Computed values

Crystal, System, Theory, Remark, Result
OH-terminated amorphous HfO2 (6.7 OH nm⁻²), "(cyclopentadienyl)tris(dimethylamido)hafnium adsorbed on a full inhibitor layer of benzotriazole (bound by benzotriazole + OH* → C6H4N3* + H2O; 4.2 per nm²), 1.19 nm² periodic slab model", transition-state theory on HSE06-D3(BJ)//r²SCAN+rVV10, not checked against measurements; one patch of a glass that a learned potential made; with estimated vibrations, "Ea(molecular desorption, 250 °C) in the Arrhenius rate law 0.84 eV; log10 of the rate constant for non-dissociative desorption in s⁻¹ at 150 °C 9.0; log10 of the rate constant for non-dissociative desorption in s⁻¹ at 250 °C 11.0; log10 of the rate constant for non-dissociative desorption in s⁻¹ at 350 °C 12.3"
bare TiN(100), "reaction Mo(CO)6 → Mo(CO)5* + CO* at a full inhibitor layer of acetic acid (bound by AcOH → C2H3O2* + ½ H2; 5.6 per nm²), less one molecule per cell,, 1.78 nm² cell", rev-vdW-DF2//r²SCAN+rVV10, not checked against measurements, E(adsorbed products) − E(separated reactants) -0.15 eV